1. single Ar atom inserted into amorphous WN, mean over cells, most stable site half filled in equilibrium with ideal Ar gas: RPBE on rescaled r2SCAN geometries (remark: not checked against measurements; a most stable site has a host atom moved to another place, and a lower one may have been missed; a learned potential made the glass) log₁₀(P_gas/1 bar) at T = 25 °C 77.0, log₁₀(P_gas/1 bar) at T = 100 °C 62.9, log₁₀(P_gas/1 bar) at T = 400 °C 37.8
2. the reaction cyclo[C(CHCH3)CH(O)CHCHCH]* → cyclo[C(CHCH2)CH(O)CHCHCH]* + H* on Rh(100): non-spin-polarized r2SCAN+rVV10//rev-vdW-DF2 (remark: the same calculation in rev-vdW-DF2 missed its lab check; these minima needn't be the lowest) activation barrier of the forward step, referenced to the local minimum just before the saddle point 0.029 eV, intrinsic reverse barrier from the local minimum adjoining the transition state on the product side 0.650 eV